Compound; Symmetry; Case; Method; Remark; Result
ordered Sn0.5Ge0.5; No. 216; -; PBE; -; energy relative to the P2/c structure -132.2 meV/atom
Pb2BiTaO6; Amm2; +2.4% biaxial strain in the (001) plane; LDA; -; mean electron mass 0.58 electron masses
delta-WN; P-6m2; +3% biaxial strain in the (0001) plane, other dimensions held; PBE; doubtful: the k-mesh, or the interpolation on it, may be too coarse; density of states within about 0.2 eV of the Fermi level 0.551 states/eV per atom
HfNb; P21/m; -; PET-OMat-S (machine-learned potential); -; volume 20.2 Å³ per atom
PdPt3Ge2Si2; No. 6; -; r²SCAN; -; "shortest distance from Pd to its first shell of neighbours 2.482 Å; longest distance from Pd to its first shell of neighbours 2.956 Å"
WTa2ZrN4; No. 65; 3 GPa; WC; -; density of states within about 0.2 eV of the Fermi level 0.419 states/eV per atom
Au2Ag3Eu; No. 65; -; PBEsol; -; computed band gap 0.00 eV
ideal beta-cristobalite GeO2; Fd-3m; -; r²SCAN; -; mean electron mass 0.34 electron masses
wurtzite Si0.5Ge0.5; No. 186; -; PBEsol; -; "shear modulus (Hill average) 55.95 GPa; Young's modulus (Hill average) 136.7 GPa; energy relative to the Pmma structure 20.80 meV/atom"
hexagonal close-packed Al; -; -; PBEsol; -; density of states within about 0.2 eV of the Fermi level 0.424 states/eV per atom
HfCSe4; C2/m; -; PBEsol; -; "density 5.818 g/cm³; mean distance to the nearest neighbour 2.077 Å; lattice constant a 11.79 Å; lattice constant b 6.142 Å; lattice constant c 8.324 Å; β of the conventional cell 106.4 °"
TeSiO4; Cmmm; -; PBE; doubtful: it includes the strain energy of another functional's geometry; energy of formation -1.43 eV per atom
VNb5BaO16; No. 38; -; PBE+U; -; largest spin moment on one atom 0.000 μB
CuLuNBr; No. 156; -; PBE; doubtful: it includes the strain energy of another functional's geometry; energy of formation -0.90 eV per atom
ordered Al0.5Ga0.5N; No. 156; -; LDA; -; computed smallest direct gap 3.010 eV
chalcopyrite GaCuTe2; -; -; WC; -; volume 27.6 Å³ per atom